DFT results

formula	space group	system	functional	remark	result
orthorhombic Na3AlGeSe(0 1 0)	Ima2	d_slab = 6.9 Å	RPBE+D3	-	conduction band minimum below the vacuum level 2.0 eV
trigonal ordered CdS0.5Se0.5(11-20)	P3m1	d_slab = 8.6 Å	revPBE+D3(BJ)	-	IP 5.9 eV
monoclinic ordered Ga0.2Al0.8As0.6Sb0.4	Cm	neutral Al interstitial, cell size N_atoms = 30	PBE+D4	doubtful	total spin magnetic moment of the cell 0.000 μB; largest on-site spin moment 0.000 μB
Zn3CdS2Se2	Fmm2	-	Stillinger-Weber (force field)	-	Voigt–Reuss–Hill shear modulus 35.86 GPa; VRH-averaged elastic modulus E 93.11 GPa; Γ-point frequency of the computational cell's topmost phonon branch 435.6 cm^-1; mixing enthalpy with respect to P-4m2 Cd2SSe and P-4m2 Zn2SSe 8.280 meV per atom
trigonal In2AlAs3(11-20)	P3m1	d_slab = 8.5 Å	PBE+D3(BJ)	-	conduction band minimum below the vacuum level 3.8 eV
trigonal WMoCSi	P3m1	neutral vacant Si site, cell size N_atoms = 36	r2SCAN	-	mean outward relaxation of the nearest neighbours around the defect 0.000 Å; largest atomic shift in the host crystal 0.124 Å
monoclinic Zn2Cd4Se3Te3	Cm	-	PBEsol	-	average distance from Cd to its 4 nearest neighbors 2.725 Å; average distance from Zn to its 4 nearest neighbors 2.541 Å
rhombohedral PdNi(11-20)	R-3m	d_slab = 8.0 Å	MACE-MPA-0 (machine-learned potential)	-	γ_surf 1.7 J m-2